First-principles data

We ran HSE06 on Ba2NbN3 (space group No. 15) and found that its calculated min. direct gap is 2.97 eV, its calculated SOC-corrected band gap is 2.95 eV, its density is 5.65 g/cc and its E_hull (compound itself excluded from the hull) is -120 meV per atom.